DFT results

Compound & Symmetry & Theory & Remark & net magnetic moment μ [μB/atom] & experiment \\
\hline
I$_5$Li$_4$Tl & I4/m, #87 & r²SCAN+rVV10 & - & 0.00 & - \\
MgRe$_4$Si$_2$ & P4$_2$/mnm, #136 & PBEsol & - & 0.00 & - \\
Au$_3$V & P4/mmm, #123 & LDA & - & 0.00 & - \\
Cl$_5$Cs$_2$Lu & Fddd, #70 & PBE & - & 0.00 & - \\
VTcCl6 & R-3 & r²SCAN+U & - & 0.00 & - \\
CoCuF$_7$Sr & C2/c, #15 & HSE06 & - & 0.00 & - \\
Cl$_6$CoFe & P2/m, #10 & r²SCAN+rVV10 & - & 0.00 & - \\
CrCuF$_6$K & P4mm, #99 & r²SCAN+U & - & 0.00 & - \\
CLuMn$_2$Si & Cmcm, #63 & r2SCAN & - & 0.00 & - \\
BeO$_6$V$_2$ & P4$_3$2$_1$2, #96 & r2SCAN & - & 0.00 & - \\
MgNa$_6$S$_3$Se & Pmn2$_1$, #31 & r2SCAN & - & 0.00 & - \\
BrCl & Cmcm, #63 & r²SCAN+rVV10 & - & 0.00 & - \\
LiBO2 & I-42d & r²SCAN+rVV10 & - & 0.00 & - \\
La3Al4B12 & P4/mmm & PBE & - & 0.00 & - \\
Ba$_2$S$_3$SiTe & P2$_1$/m, #11 & HSEsol & - & 0.00 & - \\
Co$_2$Si$_4$Zr & Cmcm, #63 & PBE & - & 0.00 & - \\
As$_2$O$_7$Zn$_2$ & C2/m, #12 & r2SCAN & - & 0.00 & - \\
Ba$_2$Lu$_5$NaO$_{10}$ & P2$_1$/c, #14 & HSE06 & - & 0.00 & - \\
As$_2$K$_2$Ni & Cmcm, #63 & PBE0 & - & 0.00 & - \\
LuIrBeSi2 & I-4m2 & PBE & - & 0.00 & - \\
Li4TiS4 & P-43m & HSEsol & - & 0.00 & - \\
BaLi$_3$Mg & Cm, #8 & PBEsol & - & 0.00 & - \\
CoI$_5$W & C2/m, #12 & r²SCAN+U+rVV10 & - & 0.00 & - \\
Cs$_2$O$_4$S & P$\bar{3}$m1, #164 & PBE & - & 0.00 & - \\
Ge$_2$Li$_3$Ni$_5$ & R$\bar{3}$m, #166 & r2SCAN & - & 0.15 & - \\
Ni$_4$NpSi & Cmmm, #65 & r2SCAN & the magnetic order is undecided & 0.57 & - \\
BaGeOS2 & P212121 & PBE & - & 0.00 & - \\
AgI$_2$O$_6$ & P2$_1$, #4 & r²SCAN+rVV10 & - & 0.00 & - \\
Ba2FeReO6 & P-6m2 & r2SCAN & - & 0.00 & Ba2FeReO6 (double perovskite, Fm-3m): saturation moment per atom 0.302 μB (polycrystal, at 6 T, low temperature, SQUID magnetometry) \\
AlNiSc$_4$Si$_4$ & Pmmn, #59 & r2SCAN & - & 0.00 & - \\
O$_{12}$ScY$_7$ & I2$_1$2$_1$2$_1$, #24 & r2SCAN & - & 0.00 & - \\
Cr$_2$CsF$_6$ & C2, #5 & r2SCAN & - & 0.00 & - \\